{"formula": "amorphous InGaZnO4 with a low mass density of 4.75 g cm⁻³", "case": "Ga atom (neighbours O at 1.85, 1.85, 1.87 and 1.88 Å; nearest metal In at 3.06 Å; 3.54 Å from the defect) at an O vacancy holding one H (charge 0; as H on metal; the missing O was bonded to 2 In and 1 Ga; nearest metals Ga at 1.7 Å, In at 2.7 Å, Zn at 3.3 Å, Ga at 3.3 Å and In at 3.4 Å)", "xc": "HSE06 on r²SCAN geometries", "remark": "a learned potential made the glass", "l = 0 component of the spin population in the atom's PAW augmentation sphere [electrons]": 0.004, "p spin population ρ_p inside the atom's PAW sphere [electrons]": -0.001, "d-orbital spin population in the atom's PAW sphere [electrons]": 0.002}
{"formula": "amorphous indium gallium zinc oxide (In:Ga:Zn = 1:1:2 in atomic ratio) with interstitial oxygen", "case": "site forming a peroxide in charge state 0, one O bonded to Ga (1.96 Å) and Zn (2.06 Å), the other to Ga (1.88 Å) and Zn (1.93 Å)", "xc": "r2SCAN", "remark": "a learned potential made the glass; not checked against measurements, and a related check on crystals missed; a single hole may be bound too weakly; one site in one model; the holes would rather be in the valence band", "trap depth E_c − E_t (0/-) [eV]": 1.57, "trap level E_t − E_v (0/-) [eV]": -0.25}